Computed values

Compound  Case  Theory  Remark  Result
amorphous Al2O3 with 7.2 OH per nm²  reaction Mo(C6H6)2 → Mo(C6H6)* + C6H6 at a full inhibitor layer of bis(dimethylamino)dimethylsilane (bound by SiMe2(NMe2)2 + H* → SiC4H12N* + C2H7N; 1.8 per nm²), less one molecule per cell,, 1.11 nm² cell, gas at 10 Pa  transition-state theory on r2SCAN+rVV10  not checked against measurements; a structure isn't fully relaxed; from a constrained structure, not a true saddle; one patch of a glass that a learned potential made; the slab has a lower form; the true top may be higher; with estimated vibrations  log10 of the reaction probability per collision (250 °C) -17.5
polar orthorhombic (Pca21) HfO2 with Al on 6.25% of the cation sites and compensating vacancies on 1.56% of the O sites  clamped to the polar phase's (111) plane at -1% biaxial strain, in its own lowest orientation, one quasi-random Hf30Al2O63 cell  r2SCAN+rVV10  -  mean Bader charge of Al 2.60 e; mean Bader charge of Hf 2.73 e; mean Bader charge of O -1.38 e